r²SCAN run on interstitial carbon close to the interface of nitridated SiO2 on the polar faces of 4H-SiC, 5.9 Å into the 4H-SiC from interface 1, the Si face, (0001), of 4H-SiC against nitrided SiO2, bonded to 1 C + 2 Si at charge +2, bonded to 1 C + 3 Si at charge -2 (remark: one site in one model; its rebonding leaves an atom further out short of a bond; the same calculation in HSE06 missed its lab check) finished: disproportionation energy U_eff for 2 D^q → D^(q+1) + D^(q−1), q = 0 = 0.89 eV, disproportionation energy U_eff for 2 D^q → D^(q+1) + D^(q−1), q = -1 = 0.04 eV